Calculated properties

formula & symmetry & method & mean atoms-in-molecules (AIM) charge on Cs [e] & mean atoms-in-molecules (AIM) charge on Ag [e] & mean atoms-in-molecules (AIM) charge on As [e] \\
\hline
Cs3Ag3As2 & R-3m & r2SCAN+rVV10 & 0.72 & -0.13 & -0.89 \\